Simulation summary

Compound	Space group	System	Method	Remark	Result
BaSrMg2Co2Ga4	P4/mmm	(1+1) SL	SOGGA	-	DOS near E_F (about ±0.4 eV) 0.556 states/eV per atom
La2ScGaC	P4/mmm	-	DFT (PBEsol)	-	DOS near E_F (about ±0.4 eV) 0.699 states/eV per atom
NbIn	R-3m	-	vdW-DF-cx	-	DOS near E_F (about ±0.4 eV) 0.742 states/eV per atom
VSeS	P3m1	3 + 3 superlattice	vdW-DF-cx	-	DOS near E_F (about ±0.4 eV) 0.611 states/eV per atom; spin polarization near E_F 7.04 %; maximum spin magnetic moment on a single atom 0.601 μB
CaMg2InO	P4/mmm	-	DFT (PBEsol)	-	DOS near E_F (about ±0.4 eV) 0.323 states/eV per atom
CrCo2In	Fm-3m	-	DFT (PBEsol)	-	DOS near E_F (about ±0.4 eV) 1.171 states/eV per atom; spin polarization near E_F 65.69 %; maximum spin magnetic moment on a single atom 1.764 μB; magnetocrystalline anisotropy energy E_MCA (positive favors an easy axis) 0.000 meV/atom; magnetocrystalline anisotropy energy per unit volume (positive values favor an easy axis) 0.000 MJ/m³; orbital magnetic moment of the most magnetic element 0.004 μB
TiTaRe2Mo2	Imm2	(1+1) SL	r²SCAN+rVV10	-	DOS near E_F (about ±0.4 eV) 0.998 states/eV per atom
AgCu3Au3In	P3m1	(2+2) SL	TM	doubtful: the k-mesh, or the interpolation on it, may be too coarse	DOS near E_F (about ±0.4 eV) 0.291 states/eV per atom
Ti2I5Br	Amm2	-	DFT (LDA)	-	DOS near E_F (about ±0.4 eV) 0.942 states/eV per atom
HfZr2N	Cmc21	-	DFT (r2SCAN)	-	DOS near E_F (about ±0.4 eV) 0.607 states/eV per atom
AgCuAuInBi2	Pm	2 + 2 superlattice	DFT (PBEsol)	-	DOS near E_F (about ±0.4 eV) 0.377 states/eV per atom
BaHgGe	P6_3/mmc	-	DFT (LDA)	-	DOS near E_F (about ±0.4 eV) 0.359 states/eV per atom